* tetragonal Hf3Ir in No. 121: DFT (PBEsol) lowest intraband plasma frequency over all polarization directions 1.67 eV, max. eigenvalue of the ωp tensor 2.35 eV, rms Fermi velocity 1.58 10⁵ m/s, resistivity × mean free path (ρλ) 23.0 10⁻¹⁶ Ω m², ρλ figure of merit along the optimum axis 15.7 10⁻¹⁶ Ω m², ρλ along the worst axis 29.8 10⁻¹⁶ Ω m²
* orthorhombic CuS in No. 63: r2SCAN+rVV10 lowest intraband plasma frequency over all polarization directions 1.42 eV, max. eigenvalue of the ωp tensor 4.13 eV, rms Fermi velocity 5.22 10⁵ m/s, resistivity × mean free path (ρλ) 21.7 10⁻¹⁶ Ω m², ρλ figure of merit along the optimum axis 15.2 10⁻¹⁶ Ω m², ρλ along the worst axis 121.6 10⁻¹⁶ Ω m²
* hexagonal SrHgSi in No. 194: r2SCAN meta-GGA lowest intraband plasma frequency over all polarization directions 0.95 eV, max. eigenvalue of the ωp tensor 2.09 eV, rms Fermi velocity 3.99 10⁵ m/s, resistivity × mean free path (ρλ) 77.0 10⁻¹⁶ Ω m², ρλ figure of merit along the optimum axis 60.3 10⁻¹⁶ Ω m², ρλ along the worst axis 173.0 10⁻¹⁶ Ω m²
* trigonal LuNiIrB in No. 153: DFT (PBE) lowest intraband plasma frequency over all polarization directions 1.63 eV, max. eigenvalue of the ωp tensor 2.34 eV, rms Fermi velocity 1.86 10⁵ m/s, resistivity × mean free path (ρλ) 28.3 10⁻¹⁶ Ω m², ρλ figure of merit along the optimum axis 18.5 10⁻¹⁶ Ω m², ρλ along the worst axis 38.7 10⁻¹⁶ Ω m²
* hexagonal Ba2Mo3As3 in No. 187: DFT (PBEsol) lowest intraband plasma frequency over all polarization directions 1.01 eV, max. eigenvalue of the ωp tensor 2.59 eV, rms Fermi velocity 4.26 10⁵ m/s, resistivity × mean free path (ρλ) 74.9 10⁻¹⁶ Ω m², ρλ figure of merit along the optimum axis 34.6 10⁻¹⁶ Ω m², ρλ along the worst axis 180.2 10⁻¹⁶ Ω m²
* L12 Pt3Ge: DFT (PBEsol) lowest intraband plasma frequency over all polarization directions 2.89 eV, max. eigenvalue of the ωp tensor 2.89 eV, rms Fermi velocity 3.61 10⁵ m/s, resistivity × mean free path (ρλ) 22.5 10⁻¹⁶ Ω m², ρλ figure of merit along the optimum axis 22.5 10⁻¹⁶ Ω m², ρλ along the worst axis 22.5 10⁻¹⁶ Ω m²
* trigonal Sc5Zr3In4N4 in No. 156: r2SCAN meta-GGA lowest intraband plasma frequency over all polarization directions 0.56 eV, max. eigenvalue of the ωp tensor 4.54 eV, ρλ figure of merit along the optimum axis 13.4 10⁻¹⁶ Ω m², ρλ along the worst axis 559.7 10⁻¹⁶ Ω m², rms Fermi velocity 5.11 10⁵ m/s, ωp,mid/ωp,min 8.1
* tetragonal RuCuBe2 in No. 123: r2SCAN meta-GGA lowest intraband plasma frequency over all polarization directions 4.84 eV, max. eigenvalue of the ωp tensor 6.35 eV, rms Fermi velocity 6.79 10⁵ m/s, resistivity × mean free path (ρλ) 9.8 10⁻¹⁶ Ω m², ρλ figure of merit along the optimum axis 8.3 10⁻¹⁶ Ω m², ρλ along the worst axis 14.9 10⁻¹⁶ Ω m²
* CrB-type ScSi: r2SCAN meta-GGA lowest intraband plasma frequency over all polarization directions 2.37 eV, max. eigenvalue of the ωp tensor 5.92 eV, rms Fermi velocity 4.84 10⁵ m/s, resistivity × mean free path (ρλ) 14.9 10⁻¹⁶ Ω m², ρλ figure of merit along the optimum axis 7.0 10⁻¹⁶ Ω m², ρλ along the worst axis 41.7 10⁻¹⁶ Ω m²
* tetragonal Ti2Nb3Ga3 in No. 87: r2SCAN meta-GGA lowest intraband plasma frequency over all polarization directions 2.37 eV, max. eigenvalue of the ωp tensor 3.54 eV, Fermi velocity vF 2.67 10⁵ m/s, resistivity × mean free path (ρλ) 18.5 10⁻¹⁶ Ω m², ρλ figure of merit along the optimum axis 14.3 10⁻¹⁶ Ω m², ρλ along the worst axis 21.7 10⁻¹⁶ Ω m²
* hexagonal La2URu3 in No. 194: DFT (PBEsol) lowest intraband plasma frequency over all polarization directions 1.68 eV, max. eigenvalue of the ωp tensor 2.26 eV, rms Fermi velocity 2.45 10⁵ m/s, resistivity × mean free path (ρλ) 36.6 10⁻¹⁶ Ω m², ρλ figure of merit along the optimum axis 25.7 10⁻¹⁶ Ω m², ρλ along the worst axis 46.3 10⁻¹⁶ Ω m²
* tetragonal CaOs2Si2 in No. 139: r2SCAN meta-GGA lowest intraband plasma frequency over all polarization directions 1.89 eV, max. eigenvalue of the ωp tensor 4.08 eV, rms Fermi velocity 4.33 10⁵ m/s, resistivity × mean free path (ρλ) 18.1 10⁻¹⁶ Ω m², ρλ figure of merit along the optimum axis 13.5 10⁻¹⁶ Ω m², ρλ along the worst axis 57.3 10⁻¹⁶ Ω m²
* ZrNiGeSi2 in Cmmm: DFT (PBE) lowest intraband plasma frequency over all polarization directions 1.87 eV, max. eigenvalue of the ωp tensor 3.20 eV, rms Fermi velocity 4.79 10⁵ m/s, resistivity × mean free path (ρλ) 32.4 10⁻¹⁶ Ω m², ρλ figure of merit along the optimum axis 26.0 10⁻¹⁶ Ω m², ρλ along the worst axis 63.0 10⁻¹⁶ Ω m²
* cubic LiIr2Be in No. 225: DFT (PBE) lowest intraband plasma frequency over all polarization directions 10.05 eV, max. eigenvalue of the ωp tensor 10.05 eV, rms Fermi velocity 7.32 10⁵ m/s, resistivity × mean free path (ρλ) 3.9 10⁻¹⁶ Ω m², ρλ figure of merit along the optimum axis 3.9 10⁻¹⁶ Ω m², ρλ along the worst axis 3.9 10⁻¹⁶ Ω m²
* orthorhombic SrSn in No. 63: r2SCAN meta-GGA lowest intraband plasma frequency over all polarization directions 1.73 eV, max. eigenvalue of the ωp tensor 3.06 eV, rms Fermi velocity 4.93 10⁵ m/s, resistivity × mean free path (ρλ) 40.4 10⁻¹⁶ Ω m², ρλ figure of merit along the optimum axis 28.2 10⁻¹⁶ Ω m², ρλ along the worst axis 73.6 10⁻¹⁶ Ω m²
* Nb5S in Amm2: DFT (PBE) lowest intraband plasma frequency over all polarization directions 2.02 eV, max. eigenvalue of the ωp tensor 5.08 eV, rms Fermi velocity 3.23 10⁵ m/s, resistivity × mean free path (ρλ) 10.6 10⁻¹⁶ Ω m², ρλ figure of merit along the optimum axis 6.9 10⁻¹⁶ Ω m², ρλ along the worst axis 35.5 10⁻¹⁶ Ω m²
* cubic TiVOs2 in No. 225: DFT (PBE) lowest intraband plasma frequency over all polarization directions 4.34 eV, max. eigenvalue of the ωp tensor 4.34 eV, rms Fermi velocity 3.30 10⁵ m/s, resistivity × mean free path (ρλ) 9.4 10⁻¹⁶ Ω m², ρλ figure of merit along the optimum axis 9.4 10⁻¹⁶ Ω m², ρλ along the worst axis 9.4 10⁻¹⁶ Ω m²
* CrB-type YSi in No. 63: r2SCAN meta-GGA lowest intraband plasma frequency over all polarization directions 2.09 eV, max. eigenvalue of the ωp tensor 5.63 eV, rms Fermi velocity 5.10 10⁵ m/s, resistivity × mean free path (ρλ) 17.7 10⁻¹⁶ Ω m², ρλ figure of merit along the optimum axis 8.2 10⁻¹⁶ Ω m², ρλ along the worst axis 57.3 10⁻¹⁶ Ω m²
* cubic MgPdH in No. 198: r2SCAN meta-GGA lowest intraband plasma frequency over all polarization directions 2.81 eV, max. eigenvalue of the ωp tensor 2.81 eV, rms Fermi velocity 5.75 10⁵ m/s, resistivity × mean free path (ρλ) 40.0 10⁻¹⁶ Ω m², ρλ figure of merit along the optimum axis 40.0 10⁻¹⁶ Ω m², ρλ along the worst axis 40.0 10⁻¹⁶ Ω m²
* orthorhombic NaGe in No. 63: r2SCAN meta-GGA lowest intraband plasma frequency over all polarization directions 3.19 eV, max. eigenvalue of the ωp tensor 5.10 eV, rms Fermi velocity 7.45 10⁵ m/s, resistivity × mean free path (ρλ) 24.3 10⁻¹⁶ Ω m², ρλ figure of merit along the optimum axis 14.9 10⁻¹⁶ Ω m², ρλ along the worst axis 38.6 10⁻¹⁶ Ω m²
* orthorhombic NbW in No. 67: r2SCAN meta-GGA lowest intraband plasma frequency over all polarization directions 6.15 eV, max. eigenvalue of the ωp tensor 7.93 eV, rms Fermi velocity 7.45 10⁵ m/s, resistivity × mean free path (ρλ) 7.7 10⁻¹⁶ Ω m², ρλ figure of merit along the optimum axis 6.1 10⁻¹⁶ Ω m², ρλ along the worst axis 11.1 10⁻¹⁶ Ω m²
* cubic ScNi in No. 221: DFT (PBE) lowest intraband plasma frequency over all polarization directions 6.26 eV, max. eigenvalue of the ωp tensor 6.26 eV, rms Fermi velocity 5.81 10⁵ m/s, resistivity × mean free path (ρλ) 7.3 10⁻¹⁶ Ω m², ρλ figure of merit along the optimum axis 7.3 10⁻¹⁶ Ω m², ρλ along the worst axis 7.3 10⁻¹⁶ Ω m²
* hexagonal TiRuB in No. 189: r2SCAN meta-GGA lowest intraband plasma frequency over all polarization directions 1.76 eV, max. eigenvalue of the ωp tensor 3.47 eV, rms Fermi velocity 2.97 10⁵ m/s, resistivity × mean free path (ρλ) 26.4 10⁻¹⁶ Ω m², ρλ figure of merit along the optimum axis 16.0 10⁻¹⁶ Ω m², ρλ along the worst axis 39.1 10⁻¹⁶ Ω m²
* rhombohedral Hf5H3 in No. 166: r2SCAN meta-GGA lowest intraband plasma frequency over all polarization directions 0.69 eV, max. eigenvalue of the ωp tensor 4.06 eV, resistivity × mean free path (ρλ) 19.7 10⁻¹⁶ Ω m², ρλ figure of merit along the optimum axis 13.3 10⁻¹⁶ Ω m², ρλ along the worst axis 398.9 10⁻¹⁶ Ω m², rms Fermi velocity 4.05 10⁵ m/s